Q: What does HSE06@PBE give for a (001) film of ZnF2 (about 8 Å thick, with Hg for the outermost Zn)?
A: The calculated Eg^dir is 4.662 eV.

Q: What does DFT (r2SCAN) give for Li2NbO6Ta (space group R3, no. 146) (remark: doubtful: it includes the strain energy of another functional's geometry)?
A: The enthalpy of formation is -2.87 eV per atom.

Task: estimate the PBE+D3(BJ) result for a freestanding sheet of HfS4Zr (space group C2/m, no. 12) (layer number N = 1).
Answer: enthalpy of formation -1.58 eV per atom

Q: What does DFT (PBE) give for the (100) surface of AgCuNiSn (space group Pmn21) (8.9 Å film)?
A: The nearest-neighbor distance averaged over all atoms is 2.636 Å, the separation of the film's two opposite outermost atomic planes is 7.458 Å and the minimum nearest-neighbour distance is 2.590 Å.

Q: What does DFT (r2SCAN) give for Cl(O) in delafossite silver indium oxide (substituted fraction x = 1/14) (remark: doubtful: it includes the strain energy of another functional's geometry)?
A: The substitution energy is 2.26 eV.

Q: What does PBE+D3(BJ) give for a freestanding sheet of Hf2SSeTe2 (space group Pm, no. 6) (layer number N = 1)?
A: The enthalpy of formation is -1.04 eV per atom.

Q: What does DFT (PBE) give for Va(C)^{0} in CPTiW (space group P-6m2, no. 187) (32 atoms per supercell)?
A: The D(E) averaged from about 0.4 eV below to about 0.4 eV above EF is 0.378 states/eV per atom.

Q: What does DFT (r2SCAN) give for a freestanding sheet of S4SnZr (space group P2/m, no. 10) (layer number N = 1)?
A: The E_vac − E_CBM is 6.28 eV.

Task: estimate the DFT (PBE) result for Va(O)^{0} in HfO4W (space group P4/mmm, no. 123) (24 atoms per supercell).
Answer: D(E) averaged from about 0.4 eV below to about 0.4 eV above EF 0.377 states/eV per atom

Q: What does MACE-MPA-0+D3(BJ) (machine-learned potential) give for bismuth antimonate(010) surface (space group Cmmm, no. 65) (14.9 Å thick)?
A: The surface formation energy is 0.56 J/m^2.

Task: estimate the DFT (PBEsol) result for Si(Al) in AlAsGa2P2 (space group P3m1, no. 156) (substituted fraction x = 1/4).
Answer: calculated largest spacing between adjacent energy levels near the Fermi level 1.115 eV and calculated energy gap between occupied and unoccupied states 0.000 eV

Task: estimate the DFT (PBEsol) result for Bi3Sb (space group Fm-3m, no. 225).
Answer: ρ 10.70 g/cm^3, nearest-neighbor distance averaged over all atoms 3.355 Å, length of lattice vector a 7.747 Å, average distance from Sb to its 8 nearest neighbors 3.355 Å and average distance from Bi to its 8 nearest neighbors 3.355 Å

Task: estimate the DFT (r2SCAN) result for a freestanding sheet of HfS5SeSn2.
Answer: E_vac − E_CBM 5.61 eV

Q: What does DFT (PBE) give for Te substituting for Se in Cd2SSe (space group R-3m) (1 in 7)?
A: The D(E) averaged from about 0.4 eV below to about 0.4 eV above EF is 0.138 states/eV per atom.

Q: What does MACE-MPA-0 (machine-learned potential) give for Nb2PdS6 (space group C2/m, no. 12) (remark: doubtful: it includes the strain energy of another functional's geometry)?
A: The enthalpy of formation is -0.78 eV per atom.

Q: What does PET-OMat-S (machine-learned potential) give for CdZnSe2 (space group Pmc21)?
A: The V/N is 26.6 Å³ per atom.

Task: estimate the DFT (PBEsol) result for a neutral Ga-on-Al antisite (next to 12 Al) in GaAl7 (space group Cmmm) (32-atom cell, Ga-rich).
Answer: formation enthalpy 0.10 eV

Task: estimate the EAM (force field) result for Al2Mg(100) surface (space group Cmcm, no. 63) (8.3 Å thick).
Answer: surface formation energy 0.75 J/m^2

Q: What does DFT (PBEsol) give for Sb(Sn) in CNb2Sn MAX phase (space group P63/mmc, no. 194) (x_Sb = 12.5%)?
A: The D(E) averaged from about 0.4 eV below to about 0.4 eV above EF is 0.488 states/eV per atom.

Task: estimate the PBE0@PBE result for As(S) (site 2 of 4) in Al2SSe (space group P3m1, no. 156) (substituted fraction x = 1/12).
Answer: calculated energy gap between occupied and unoccupied states 1.309 eV and largest on-site spin moment 0.167 μB

Q: What does DFT (PBEsol) give for Va(C)^{0} (next to 3 Hf and 3 Ta) in C5Hf2Ta3 (space group C2/m, no. 12) (supercell size: 30 atoms, reference: pure elements)?
A: The formation enthalpy is 0.92 eV.

Task: estimate the WC result for Al(Zn) in Pt6SnZn (space group P4/mmm, no. 123) (substituted fraction x = 1/4).
Answer: D(E) averaged from about 0.4 eV below to about 0.4 eV above EF 0.606 states/eV per atom

Task: estimate the HSE06@PBE result for a freestanding sheet of Mo2SSe3 (space group Pmn21, no. 31) (layer number N = 1).
Answer: calculated energy band gap 2.12 eV

Task: estimate the r2SCAN+rVV10 result for aluminum arsenide(110) surface (4.1 Å thick).
Answer: E_vac − E_CBM 3.68 eV
In the lab, AlAs (zincblende, F-43m) shows an electron affinity of 3.5 eV (298 K).

Q: What does DFT (PBE) give for HfSnO4 (space group Pmma)?
A: The V/N is 30.0 Å³ per atom.

Task: estimate the DFT (PBEsol) result for MoW(010) surface (space group Cmmm, no. 65) (8.9 Å thick).
Answer: vacuum work function 4.83 eV

Q: What does SevenNet-0 (machine-learned potential) give for SeTeZr (space group P3m1, no. 156) (remark: doubtful: it includes the strain energy of another functional's geometry)?
A: The enthalpy of formation is -1.10 eV per atom.

Q: What does DFT (PBEsol) give for CdMgSe2(110) surface (space group I-42d, no. 122) (10.6 Å thick)?
A: The nearest-neighbor distance averaged over all atoms is 2.552 Å, the separation of the film's two opposite outermost atomic planes is 8.928 Å and the minimum nearest-neighbour distance is 2.504 Å.

Q: What does PBE+D3(BJ) give for a freestanding sheet of antimony(III) telluride (space group R-3m, no. 166) (2 monolayers)?
A: The energy of cleavage is 0.48 J/m^2.

Task: estimate the DFT (PBEsol) result for Al3BGaIn4N12Sc3 (space group P3, no. 143).
Answer: enthalpy of formation -0.81 eV per atom

Q: What does DFT (PBE) give for a neutral Te vacancy in Ti5Te4 (space group I4/m) (27-atom cell)?
A: The average outward displacement of the defect's nearest neighbors is 0.013 Å and the maximum host-atom displacement Δr_max is 0.098 Å.

Q: What does DFT (PBEsol) give for the (001) surface of rock-salt AgCl (space group Fm-3m) (16.3 Å film)?
A: The E_vac − E_CBM is 4.52 eV.
Measurements on AgCl (Fm-3m) find an electron affinity of 3 eV.